Simulation summary

- MgAl2PbO6 (R3): MACE-MPA-0 (machine-learned potential) elastic modulus C44 73.25 GPa, ν_H 0.280, polycrystalline longitudinal elastic wave velocity v_l 6.721 km/s, speed of sound (shear waves, polycrystal) 3.714 km/s, elastic Debye temperature θ_D 563.6 K
- TiCoPtZn (F-43m), on the lattice of TiCoNiZn: HSE06 elastic modulus C44 183.5 GPa, maximum local spin moment 1.555 μB, ν_H 0.342, polycrystalline longitudinal elastic wave velocity v_l 6.110 km/s, speed of sound (shear waves, polycrystal) 2.998 km/s, elastic Debye temperature θ_D 436.7 K
- Co1 Fe3 Ni4 (P4/mmm, No. 123): PET-OMat-S (machine-learned potential) elastic modulus C44 122.6 GPa, ν_H 0.288, polycrystalline longitudinal elastic wave velocity v_l 5.799 km/s, speed of sound (shear waves, polycrystal) 3.162 km/s, elastic Debye temperature θ_D 470.7 K
- Ce2 H4 Se1 (R-3m, No. 166): MACE-MPA-0 (machine-learned potential) elastic modulus C44 41.19 GPa, ν_H 0.195, polycrystalline longitudinal elastic wave velocity v_l 4.600 km/s, speed of sound (shear waves, polycrystal) 2.832 km/s, elastic Debye temperature θ_D 385.3 K
- B2CS (I-42d): SevenNet-0 (machine-learned potential) elastic modulus C44 133.6 GPa, ν_H 0.262, polycrystalline longitudinal elastic wave velocity v_l 10.13 km/s, speed of sound (shear waves, polycrystal) 5.753 km/s, elastic Debye temperature θ_D 924.6 K
- Cd1 Hg3 Te4 (R3m, No. 160): vdW-DF2 elastic modulus C44 8.03 GPa, ν_H 0.344, polycrystalline longitudinal elastic wave velocity v_l 2.501 km/s, speed of sound (shear waves, polycrystal) 1.218 km/s, elastic Debye temperature θ_D 118.5 K
- TaCu3 (Fm-3m): PET-OMAD-S (machine-learned potential) elastic modulus C44 91.13 GPa, ν_H 0.407
- Pt2 Sn1 Sr5 (I4/mcm, No. 140): SevenNet-l3i5 (machine-learned potential) elastic modulus C44 13.65 GPa, ν_H 0.311, polycrystalline longitudinal elastic wave velocity v_l 2.819 km/s, speed of sound (shear waves, polycrystal) 1.477 km/s, elastic Debye temperature θ_D 152.9 K
- Co2 Y3 Zn1 (P4/mmm, No. 123): PET-OMat-S (machine-learned potential) elastic modulus C44 28.09 GPa, ν_H 0.320, polycrystalline longitudinal elastic wave velocity v_l 4.141 km/s, speed of sound (shear waves, polycrystal) 2.131 km/s, elastic Debye temperature θ_D 261.1 K
- Pt3 Rh5 (I-4m2, No. 119): MACE-MPA-0 (machine-learned potential) elastic modulus C44 142.4 GPa, ν_H 0.310, polycrystalline longitudinal elastic wave velocity v_l 5.168 km/s, speed of sound (shear waves, polycrystal) 2.709 km/s, elastic Debye temperature θ_D 368.8 K
- Ni1 Ru2 Si2 (I4mm, No. 107): MACE-MPA-0 (machine-learned potential) elastic modulus C44 94.43 GPa, ν_H 0.328, polycrystalline longitudinal elastic wave velocity v_l 6.647 km/s, speed of sound (shear waves, polycrystal) 3.365 km/s, elastic Debye temperature θ_D 487.5 K
- Br2 I2 Rb2 Sn1 (I4/mmm, No. 139), lattice parameters set to Rb2GeBr2I2 values: PET-OMAD-S (machine-learned potential) elastic modulus C44 0.44 GPa, ν_H 0.393
- La2 Ni4 P3 (I-4m2, No. 119): MACE-MPA-0 (machine-learned potential) elastic modulus C44 47.03 GPa, ν_H 0.316, polycrystalline longitudinal elastic wave velocity v_l 5.293 km/s, speed of sound (shear waves, polycrystal) 2.743 km/s, elastic Debye temperature θ_D 358.8 K
- Fe (Fm-3m): PBEsol elastic modulus C44 261.6 GPa, polycrystalline longitudinal elastic wave velocity v_l 7.655 km/s, speed of sound (shear waves, polycrystal) 4.487 km/s, elastic Debye temperature θ_D 689.7 K [observed: Fe (Im-3m): longitudinal speed of sound = 5.85 km/s (polycrystal, 293 K), transverse speed of sound = 3224 m/s (293 K); Fe (α, Im-3m): Debye temperature = 467 K (bulk)]
- C2 Ga2 Mn1 Mo3 (P3m1, No. 156): PET-OMat-S (machine-learned potential) elastic modulus C44 114.7 GPa, ν_H 0.269, polycrystalline longitudinal elastic wave velocity v_l 5.867 km/s, speed of sound (shear waves, polycrystal) 3.299 km/s, elastic Debye temperature θ_D 466.4 K
- In1 Nb1 Zn2 (P4/mmm, No. 123): PET-MAD-S 1.6 (machine-learned potential) elastic modulus C44 82.11 GPa, ν_H 0.277, polycrystalline longitudinal elastic wave velocity v_l 4.689 km/s, speed of sound (shear waves, polycrystal) 2.605 km/s, elastic Debye temperature θ_D 337.8 K
- Hf4 Li1 Ru5 (P4/mmm, No. 123), lattice parameters set to Hf4Ru5Zn values: MACE-MPA-0 (machine-learned potential) elastic modulus C44 60.46 GPa, ν_H 0.277, polycrystalline longitudinal elastic wave velocity v_l 4.532 km/s, speed of sound (shear waves, polycrystal) 2.517 km/s, elastic Debye temperature θ_D 328.4 K
- Ag1 O2 Tl1 (R-3m, No. 166): SevenNet-l3i5 (machine-learned potential) elastic modulus C44 8.32 GPa, ν_H 0.403
- RhAu8 (I4/mmm): PET-OMat-S (machine-learned potential) elastic modulus C44 28.36 GPa, ν_H 0.442, polycrystalline longitudinal elastic wave velocity v_l 3.082 km/s, speed of sound (shear waves, polycrystal) 0.991 km/s, elastic Debye temperature θ_D 129.4 K
- Mg2Be4Se3Te3 (P3m1): PET-OMat-S (machine-learned potential) elastic modulus C44 19.28 GPa, ν_H 0.285, polycrystalline longitudinal elastic wave velocity v_l 4.527 km/s, speed of sound (shear waves, polycrystal) 2.483 km/s, elastic Debye temperature θ_D 288.5 K
- PdCo2Si4 (R-3m): MACE-MPA-0 (machine-learned potential) elastic modulus C44 71.87 GPa, ν_H 0.338, polycrystalline longitudinal elastic wave velocity v_l 6.184 km/s, speed of sound (shear waves, polycrystal) 3.058 km/s, elastic Debye temperature θ_D 427.2 K
- Co1 Ge4 Pd3 Sr2 (P-4m2, No. 115): PET-OMat-S (machine-learned potential) elastic modulus C44 37.40 GPa, ν_H 0.348, polycrystalline longitudinal elastic wave velocity v_l 4.123 km/s, speed of sound (shear waves, polycrystal) 1.991 km/s, elastic Debye temperature θ_D 246.7 K
- Cd3BeSSe3 (P3m1): r2SCAN elastic modulus C44 11.29 GPa
- C1 Ga2 Sc4 (I4/mmm, No. 139), lattice parameters set to Y4CGa2 values: PBEsol elastic modulus C44 9.93 GPa, ν_H 0.085, polycrystalline longitudinal elastic wave velocity v_l 3.442 km/s, speed of sound (shear waves, polycrystal) 2.317 km/s, elastic Debye temperature θ_D 263.6 K
- Ge3 Pb6 Sn1 (I-4m2, No. 119): PET-OMAD-S (machine-learned potential) elastic modulus C44 17.53 GPa, ν_H 0.340, polycrystalline longitudinal elastic wave velocity v_l 2.659 km/s, speed of sound (shear waves, polycrystal) 1.308 km/s, elastic Debye temperature θ_D 134.0 K
- Co3 Ni2 (R-3m, No. 166): EAM (force field) elastic modulus C44 59.70 GPa, ν_H 0.326, polycrystalline longitudinal elastic wave velocity v_l 5.542 km/s, speed of sound (shear waves, polycrystal) 2.816 km/s, elastic Debye temperature θ_D 421.7 K
- As1 La1 Pt5 (P4/mmm, No. 123): PET-OMat-S (machine-learned potential) elastic modulus C44 27.78 GPa, ν_H 0.391, polycrystalline longitudinal elastic wave velocity v_l 3.583 km/s, speed of sound (shear waves, polycrystal) 1.513 km/s, elastic Debye temperature θ_D 193.4 K
- Ni1 Si1 Zr1 (P6_3mc, No. 186): PET-OMat-S (machine-learned potential) elastic modulus C44 110.5 GPa, ν_H 0.248, polycrystalline longitudinal elastic wave velocity v_l 6.503 km/s, speed of sound (shear waves, polycrystal) 3.764 km/s, elastic Debye temperature θ_D 500.5 K
- Ag1 Hf1 Mg1 Y1 (P4mm, No. 99): PET-MAD-S 1.6 (machine-learned potential) elastic modulus C44 47.84 GPa, ν_H 0.273, polycrystalline longitudinal elastic wave velocity v_l 3.645 km/s, speed of sound (shear waves, polycrystal) 2.039 km/s, elastic Debye temperature θ_D 237.8 K
- Ge2 Hf3 Si1 Ti3 (P-62m, No. 189): PET-OMat-S (machine-learned potential) elastic modulus C44 95.75 GPa, ν_H 0.265, polycrystalline longitudinal elastic wave velocity v_l 5.161 km/s, speed of sound (shear waves, polycrystal) 2.920 km/s, elastic Debye temperature θ_D 371.2 K
- Br1 Ca4 H1 N2 (R-3m, No. 166): SevenNet-l3i5 (machine-learned potential) elastic modulus C44 29.33 GPa, ν_H 0.241, polycrystalline longitudinal elastic wave velocity v_l 5.771 km/s, speed of sound (shear waves, polycrystal) 3.371 km/s, elastic Debye temperature θ_D 420.5 K
- As4 Ga5 Sb1 (R-3m, No. 166): PET-OMAD-S (machine-learned potential) elastic modulus C44 35.17 GPa, ν_H 0.350, polycrystalline longitudinal elastic wave velocity v_l 3.942 km/s, speed of sound (shear waves, polycrystal) 1.895 km/s, elastic Debye temperature θ_D 235.3 K